{"formula": "HfTiZnGa", "sg": "I-4m2", "case": "(100) surface plane, thickness t = 6.2 Å", "xc": "r2SCAN meta-GGA", "mean distance to the nearest neighbour [Å]": 2.790, "distance between the film's outermost nuclei [Å]": 4.294, "shortest distance between two atoms [Å]": 2.769}
{"formula": "W2GeSi3", "sg": "Immm", "case": "(010) surface plane, thickness t = 11.9 Å", "xc": "r2SCAN meta-GGA", "mean distance to the nearest neighbour [Å]": 2.560, "distance between the film's outermost nuclei [Å]": 11.06, "shortest distance between two atoms [Å]": 2.437}
{"formula": "Ca2AgCu2", "sg": "C2/c", "case": "(010) surface plane, thickness t = 5.6 Å", "xc": "r2SCAN meta-GGA", "mean distance to the nearest neighbour [Å]": 2.611, "distance between the film's outermost nuclei [Å]": 3.929, "shortest distance between two atoms [Å]": 2.379}
{"formula": "Ba3SnN", "sg": "P63/mmc", "case": "(11-20) surface, 7.6 Å film", "xc": "r2SCAN meta-GGA", "mean distance to the nearest neighbour [Å]": 2.832, "distance between the film's outermost nuclei [Å]": 7.059, "shortest distance between two atoms [Å]": 2.529}
{"formula": "BaIr2As2", "sg": "I4/mmm", "case": "(100) surface plane, thickness t = 8.1 Å", "xc": "r2SCAN meta-GGA", "mean distance to the nearest neighbour [Å]": 2.617, "distance between the film's outermost nuclei [Å]": 6.736, "shortest distance between two atoms [Å]": 2.367}
{"formula": "Ti4MnIr", "case": "(110) slab, approximately 8 Å thick, with Cu on the outermost Ir sites", "xc": "GGA-PBEsol", "mean distance to the nearest neighbour [Å]": 2.487, "height between the outermost atoms [Å]": 6.338, "distance from a replaced site to the nearest atom of the rest of the film [Å]": 2.597}
{"formula": "Ir8Rh", "case": "(100) slab, roughly 8 Å in thickness, a {110} face of the cubic parent, outermost iridium substituted with cobalt", "xc": "GGA-PBEsol", "mean distance to the nearest neighbour [Å]": 2.483, "height between the outermost atoms [Å]": 6.228, "distance from a replaced site to the nearest atom of the rest of the film [Å]": 2.444}
{"formula": "LaPd4Sn6", "sg": "I-42m", "case": "(001) surface plane, thickness t = 10.0 Å", "xc": "r2SCAN meta-GGA", "mean distance to the nearest neighbour [Å]": 2.692, "distance between the film's outermost nuclei [Å]": 9.188, "shortest distance between two atoms [Å]": 2.564}
{"formula": "Mn2Co", "sg": "I41/amd", "case": "(001) surface plane, thickness t = 10.4 Å", "xc": "GGA-PBEsol", "remark": "not the ground state; doubtful", "mean distance to the nearest neighbour [Å]": 2.421, "distance between the film's outermost nuclei [Å]": 8.715, "shortest distance between two atoms [Å]": 2.405}
{"formula": "BaRuRhP2", "sg": "I-4m2", "case": "(100) surface, 7.9 Å film", "xc": "r2SCAN meta-GGA", "mean distance to the nearest neighbour [Å]": 2.486, "distance between the film's outermost nuclei [Å]": 6.779, "shortest distance between two atoms [Å]": 2.251}
{"formula": "Y2ZrIr3", "sg": "P63/mmc", "case": "(10-10) surface plane, thickness t = 4.9 Å", "xc": "r2SCAN meta-GGA", "mean distance to the nearest neighbour [Å]": 2.721, "distance between the film's outermost nuclei [Å]": 3.450, "shortest distance between two atoms [Å]": 2.485}
{"formula": "SrCuSb", "sg": "P63/mmc", "case": "(11-20) surface plane, thickness t = 8.9 Å", "xc": "r2SCAN meta-GGA", "mean distance to the nearest neighbour [Å]": 2.747, "distance between the film's outermost nuclei [Å]": 6.927, "shortest distance between two atoms [Å]": 2.487}
{"formula": "VSiO3", "case": "(001) slab, thickness t ≈ 10 Å (ordered-cell indices), Se substitution at the outermost O sites", "xc": "GGA-PBEsol", "mean distance to the nearest neighbour [Å]": 1.830, "height between the outermost atoms [Å]": 10.84, "distance from a replaced site to the nearest atom of the rest of the film [Å]": 2.279}
{"formula": "Ti3Ga2N", "sg": "P4132", "case": "(001) surface, 6.8 Å film", "xc": "r2SCAN meta-GGA", "mean distance to the nearest neighbour [Å]": 2.178, "distance between the film's outermost nuclei [Å]": 6.071, "shortest distance between two atoms [Å]": 1.865}
{"formula": "Rb2PdSSe", "sg": "Imm2", "case": "(100) surface plane, thickness t = 7.4 Å", "xc": "r2SCAN meta-GGA", "mean distance to the nearest neighbour [Å]": 2.702, "distance between the film's outermost nuclei [Å]": 6.376, "shortest distance between two atoms [Å]": 2.226}
{"formula": "AlGeP", "sg": "P3m1", "case": "(11-20) surface plane, thickness t = 9.8 Å", "xc": "r2SCAN meta-GGA", "mean distance to the nearest neighbour [Å]": 2.357, "distance between the film's outermost nuclei [Å]": 8.739, "shortest distance between two atoms [Å]": 2.291}
{"formula": "SnGeO3", "sg": "P21/c", "case": "sheet, 2 layers", "xc": "r2SCAN+rVV10", "mean distance to the nearest neighbour [Å]": 1.833, "height between the outermost atoms [Å]": 12.39, "mean spacing of the layers [Å]": 6.652}
{"formula": "ZnHfN2", "sg": "R-3m", "case": "(11-20) surface plane, thickness t = 9.9 Å", "xc": "HSE06 hybrid DFT", "mean distance to the nearest neighbour [Å]": 1.876, "distance between the film's outermost nuclei [Å]": 8.560, "shortest distance between two atoms [Å]": 1.806}
{"formula": "LaHg2", "sg": "P6/mmm", "case": "(11-20) surface plane, thickness t = 7.5 Å", "xc": "r2SCAN meta-GGA", "mean distance to the nearest neighbour [Å]": 3.098, "distance between the film's outermost nuclei [Å]": 5.429, "shortest distance between two atoms [Å]": 2.952}
{"formula": "Mg2IrSi2", "sg": "P4/mbm", "case": "(100) surface plane, thickness t = 9.3 Å", "xc": "r2SCAN meta-GGA", "mean distance to the nearest neighbour [Å]": 2.484, "distance between the film's outermost nuclei [Å]": 8.148, "shortest distance between two atoms [Å]": 2.306}
{"formula": "BaCa6", "sg": "R-3", "case": "(10-10) surface plane, thickness t = 9.5 Å", "xc": "GGA-PBEsol", "mean distance to the nearest neighbour [Å]": 3.685, "distance between the film's outermost nuclei [Å]": 8.216, "shortest distance between two atoms [Å]": 3.647}
{"formula": "Ba2CuZn", "sg": "P63/mmc", "case": "(10-10) surface plane, thickness t = 11.5 Å", "xc": "r2SCAN meta-GGA", "mean distance to the nearest neighbour [Å]": 2.917, "distance between the film's outermost nuclei [Å]": 10.20, "shortest distance between two atoms [Å]": 2.502}
{"formula": "K2LaReN4", "sg": "I-4", "case": "(100) surface plane, thickness t = 15.2 Å", "xc": "r2SCAN meta-GGA", "mean distance to the nearest neighbour [Å]": 2.100, "distance between the film's outermost nuclei [Å]": 13.40, "shortest distance between two atoms [Å]": 1.793}
{"formula": "TaNbCrRu", "case": "(110) slab, approximately 11 Å thick, with Ti on the outermost Cr sites", "xc": "GGA-PBEsol", "mean distance to the nearest neighbour [Å]": 2.634, "height between the outermost atoms [Å]": 9.134, "distance from a replaced site to the nearest atom of the rest of the film [Å]": 2.678}